Formula  Space group  System  Functional  Remark  Conduction band minimum below the vacuum level [eV]
wolframite-type MgWO4(010) surface  P2/c, monoclinic  5.8 Å thick  HSE06  -  2.88
AgBiPCl  R3m, rhombohedral  two-dimensional (2D) nanosheet, layer count 1  HSE06@PBE  doubtful  3.48
Cd2PI(11-20) surface  P3m1, trigonal  8.7 Å thick  PBEsol  -  3.95
cubic BP(110) surface  -  8.0 Å thick  PBEsol  -  5.22